Compound; Space group; System; Method; Remark; Result
tetragonal MnCo4; I4/m; -; GGA-PBEsol; doubtful; net moment 0.54 μB/atom
ilmenite-type zinc metasilicate; -; -; LDA; -; computed smallest direct gap 4.094 eV
tetragonal MnCo5Sb; P4/mmm; -; LDA; doubtful: it includes the strain energy of another functional's geometry; energy of formation 0.04 eV/atom
orthorhombic CdZn3O4; Pmm2; -; r2SCAN+D3(BJ); doubtful: it includes the strain energy of another functional's geometry; energy of formation -1.52 eV/atom
monoclinic Ca2Mg3Pd2; C2/m; -; HSE; -; "density of states within about 0.2 eV of the Fermi level 0.402 states/eV per atom; shear modulus (Hill average) 21.51 GPa; Young's modulus (Hill average) 55.90 GPa; Poisson's ratio (Hill average) 0.299; longitudinal speed of sound in a polycrystal 4.480 km/s; transverse speed of sound in a polycrystal 2.397 km/s"
SnHfS4; R3m; -; HSE06+D3(BJ); -; mean electron mass 1.03 m_e
tetragonal Rh2CuSi2; P4/mbm; -; GGA-PBEsol; -; energy of formation -0.61 eV/atom
cubic W7Ge; Pm-3; on the lattice of V7Ge; OFR2; -; density of states within about 0.2 eV of the Fermi level 0.535 states/eV per atom
rhombohedral Cd3HgS2Se2; R3m; -; HSE; -; volume 27.3 Å³/atom
tetragonal Ag2HfZn3; P4/mmm; -; PET-MAD-S 1.6 (machine-learned potential); doubtful: it relaxed to a cell whose proportions differ from the given one's by over 8%; bulk modulus 98 GPa
In2Al2AsSb3; P-4m2; -; HSE; -; "transverse speed of sound in a polycrystal 2.446 km/s; elastic Debye temperature 259.4 K"
orthorhombic La2NiZn; Amm2; at 6 GPa; HSE; -; "density of states within about 0.2 eV of the Fermi level 0.746 states/eV per atom; mean Fermi velocity 2.578 10⁵ m/s"
trigonal ZnSc2GeO6; P-3m1; -; BEEF-vdW; -; volume 12.9 Å³/atom
orthorhombic Ir6Cu3MgZn2; Cmm2; -; HSE; -; energy of formation -0.07 eV/atom
orthorhombic NbV5; Cmmm; -; PBEsol+DMFT; -; "largest lasting moment of a d shell in the paramagnet 0.352 μB; largest instantaneous moment of a d shell 1.917 μB; mass enhancement of the quasiparticles 1.312"
tetragonal LaAuZn2Ge; I4mm; -; GGA-PBEsol; -; phonon-limited resistivity at 300 K 25.3 μΩ cm
LaYRu2Co2B4; C222; -; r²SCAN; -; volume 13.9 Å³/atom
rhombohedral SbN9; R-3; at 8 GPa; evGW@r2SCAN; -; computed band gap 3.94 eV
cubic Cd3Te2Cl2; I213; -; mBEEF; -; computed band gap 2.14 eV
rhombohedral bismuth ferrite; R3c; -3% biaxial strain in the (0001) plane; LAK; -; computed band gap 2.25 eV
monoclinic V4Ni; C2/m; +1.5% biaxial strain in the (001) plane; PET-OMat-S (machine-learned potential); -; volume 13.0 Å³/atom
MgSc3Cu2; P4/mmm; on the lattice of MgSc3Ru2; GGA-PBEsol; -; "resistivity from phonons at 300 K (in the basal plane) 30.40 μΩ cm; resistivity from phonons at 300 K (along c) 43.43 μΩ cm; electron-phonon coupling constant λ 0.400; electrons' mean free path at 300 K 4.643 nm"
cubic MoSnO4; P213; -; GGA-PBEsol; -; "lowest optical phonon at the zone centre (negative if imaginary) 48.32 cm⁻¹; mean electronic relative permittivity 4.745; long-wavelength refractive index (mean over directions) 2.178; birefringence (extraordinary less ordinary index) 0.000"
tetragonal Ba3BN3; P4/mmm; -; r²SCAN; -; volume 21.1 Å³/atom